Simulation summary

PBEsol + Landauer transport predicts that the C40 TaSi2(0001) / 7 atomic planes of N-terminated rock-salt TiN(111) / C40 TaSi2(0001) junction (lowest layer named first, shared in-plane supercell holding 3:7:3 surface cells, peak strain 3%, angle between close-packed rows across the lower interface 17°, across the upper 17°) (remark: the same calculation in r2SCAN missed its lab check on sharp joins of pure metals; an idealized interface) has a specific resistance of 5.73 fΩ m², a mean reflection coefficient for electrons of 67.1 % and a G/A (Landauer) of 0.1172 ×10¹⁵ S/m².
PBEsol + Landauer transport predicts that the C11b MoSi2(110) / 4 atomic planes of hcp Ru(0001) / C11b MoSi2(110) junction (bottom → top, 1:3:1 surface cells, ε_max = 2.4%, close-packed rows ∥) (remark: the same calculation in r2SCAN missed its lab check on sharp joins of pure metals; an idealized interface; sensitive to the cell, as the crystal has few channels) has a specific resistance of 21.3 fΩ m², a mean reflection coefficient for electrons of 72.3 % and a G/A (Landauer) of 0.03403 ×10¹⁵ S/m².
PBEsol with spin–orbit coupling + Landauer transport gives the CsCl-type RuAl(110) / CsCl-type IrAl(110) junction (lowest layer listed first, strain within 0.2%, close-packed rows parallel) (remark: the same calculation in r2SCAN missed its lab check on sharp joins of pure metals; an idealized interface) a specific resistance of 4.42 fΩ m², a mode-averaged reflection probability of electrons injected from the bottom RuAl electrode of 88.3 %, a mean electron reflection probability, upper IrAl side of 49.5 % and a G/A (Landauer) of 0.1558 ×10¹⁵ S/m².
r2SCAN + Landauer transport predicts that the (10-11) twinning boundary in the WC-type phase of TaN (remark: this method missed its lab check on pure metals' clean boundaries; sensitive to the cell, as the crystal has few channels) has a specific resistance of 59.9 fΩ m², a mean reflection coefficient for electrons of 64.6 % and a G/A (Landauer) of 0.01079 ×10¹⁵ S/m².